Calculated properties

r²SCAN+U+rVV10 predicts that KCuMnCl5 (C2/c, no. 15) has a m(Cu) of -0.52 Bohr magnetons and a m(Mn) of 4.36 Bohr magnetons.